bare Cu(111) versus bare amorphous Al2O3, initial uptake of methoxo(methyl)bis(methylcyclopentadienyl)hafnium with no inhibitor, precursor at 10 Pa by transition-state theory on optB88-vdW//r²SCAN+rVV10 (no better than guessing on published processes) (remark: r2SCAN+rVV10 missed its lab check on sticking probabilities; first steps on ideal surfaces, not a film's selectivity; one patch of a glass that a learned potential made; the limits are for a further step that takes 1 s or no time; this approach missed its lab check on selectivity; uptake on Cu(111) may be too high; uptake on bare Al2O3 may be too high) -> lower limit of log10 of the uptake rate on Cu(111) over that on bare Al2O3 (150 °C) -10.3, lower limit of log10 of the uptake rate on Cu(111) over that on bare Al2O3 (250 °C) -9.7, lower limit of log10 of the uptake rate on Cu(111) over that on bare Al2O3 (350 °C) -9.3, upper limit of log10 of the uptake rate on Cu(111) over that on bare Al2O3 (150 °C) -2.1, upper limit of log10 of the uptake rate on Cu(111) over that on bare Al2O3 (250 °C) -3.1, upper limit of log10 of the uptake rate on Cu(111) over that on bare Al2O3 (350 °C) -3.7